[LDA] CdZnIn4O8 [F-43m]: calculated band gap = 1.2 eV
[HSEsol] Bi2MnS4, 2D form: calculated band gap = 1.7 eV